{"formula": "Sc3CoGa3Ge2", "sg": "P-62m", "xc": "HSE12s", "V/N [Å³/atom]": 17}
{"formula": "C6H2F4O2", "sg": "P21/c", "case": "+1% biaxial strain in the (010) plane", "xc": "DD-RSH-CAM", "calculated band gap [eV]": 6.6}